Calculated properties

- oxygen vacancy with incorporated fluorine near the interface between amorphous La2O3 and the amorphous SiO2 beneath it, d_int = 0.5 Å (in a-La2O3, from interface #1): HISS (remark: one site in one model; shallow levels aren't counted; includes a wider rearrangement of the stack) energetically favored charge state with the Fermi level at the top of the valence band of amorphous La2O3 1 e, thermodynamically stable charge state for E_F at the a-La2O3 CBM -1 e